First-principles data

* PtAsCu6 in #225, Hg_Pt, 1/4 substitution: DFT (PBE) (remark: doubtful) substitution energy 1.44 eV
* 1T-hafnium diselenide in #164, As_Se, 1/18 substitution: r²SCAN+D3(BJ) (remark: doubtful) substitution energy 2.25 eV
* CrO3 in Ama2, Cl substituting for O (site 3 of 3), 1 in 24: r2SCAN meta-GGA (remark: doubtful: it includes the strain energy of another functional's geometry) substitution energy 1.61 eV
* In2GaAlO6 in #8, Cd_In (4-fold site), 1/6 substitution: DFT (PBEsol) substitution energy 2.87 eV
* KIF4 in Fmmm, Te substituting for I, 1 in 4: DFT-LDA substitution energy -0.44 eV
* Si4GeC3 in #215, N_Ge, 1/4 substitution: DFT (PBE) substitution energy -4.39 eV
* TiTaAl6 in #123, Si_Al (next to 8 Al, 2 Ta and 2 Ti), 1/24 substitution: r2SCAN meta-GGA substitution energy 0.12 eV
* In3Al2As4Sb in #8, Si_Al (next to 4 As), 1/6 substitution: SevenNet-0 (machine-learned potential) substitution energy 1.14 eV